Computed values

Co2CuAl4 [I4/mmm], (110) surface, 9.8 Å film
functional: DFT-r2SCAN
density of electronic states g(E) within roughly 0.2 eV on either side of the Fermi level: 0.594 states/eV per atom
spin polarisation near the Fermi level: -43.80 %
highest spin magnetic moment among all atomic sites: 1.727 μB

Mo2CoNi2Si4 [P-3m1], (10-10) surface, 6.5 Å film
functional: DFT-r2SCAN
density of electronic states g(E) within roughly 0.2 eV on either side of the Fermi level: 0.573 states/eV per atom

FePt4Ni4 [I4/mmm, tetragonal], (100) facet, 7.8 Å slab
functional: DFT-PBEsol
density of electronic states g(E) within roughly 0.2 eV on either side of the Fermi level: 1.289 states/eV per atom
spin polarisation near the Fermi level: -41.42 %
highest spin magnetic moment among all atomic sites: 2.911 μB

YNiCu [Pmma, orthorhombic], (100) facet, 10.0 Å slab
functional: optPBE-vdW
remark: doubtful
density of electronic states g(E) within roughly 0.2 eV on either side of the Fermi level: 0.706 states/eV per atom

Ti4BiN2S [P-6m2, hexagonal], (11-20) facet, 6.4 Å slab
functional: r2SCAN+SOC
density of electronic states g(E) within roughly 0.2 eV on either side of the Fermi level: 0.627 states/eV per atom

Zr3Fe2Au [P4/mmm, tetragonal], (101) facet, 5.9 Å slab
functional: DFT-HSE06
density of electronic states g(E) within roughly 0.2 eV on either side of the Fermi level: 0.571 states/eV per atom
spin polarisation near the Fermi level: -23.87 %

SrRhNiSb2 [P4/nmm], (100) surface, 8.9 Å film
functional: DFT-r2SCAN
density of electronic states g(E) within roughly 0.2 eV on either side of the Fermi level: 0.572 states/eV per atom

YbIn3, slab model of the (111) surface, roughly 8 Å in thickness, outermost In sites occupied by Ga
functional: MS-B86bl
remark: doubtful
density of electronic states g(E) within roughly 0.2 eV on either side of the Fermi level: 0.569 states/eV per atom